Simulation summary

Within DFT (PBE), monoclinic NdSBr (P2_1/c, No. 14) (remark: 4f levels left out) is found to have a calculated band gap of 2.66 eV.

La4Si2Bi (I-42d) was studied in r2SCAN meta-GGA, where its formation energy equals -0.88 eV/atom.